[r2SCAN+rVV10] α-cristobalite SiO₂(101) with a single-silanol density of 4.9 nm⁻², band of the bend of OH bonded to two Hf (mixed with the Hf-O stretch of OH bonded to two Hf; the lower in wavenumber of 2 such; one mode per cell) at the reacting site after the step Hf-O-H* + HfCl4 → Hf-O-HfCl3* + HCl (earlier: HfCl4 binds at O-H and loses Cl as HCl, then H2O replaces the grafted group's Cl with OH, releasing HCl (three times)), slab model with a cell area of 1.6 nm² (remark: the product may have lower forms): share of the named motion in the band = 68 %